Simulation summary

Calculations on AlBi₃Ga₂ (P3m1) with PBEsol (remark: doubtful) yield a density of states within about 0.4 eV of the Fermi level of 0.091 states/eV per atom.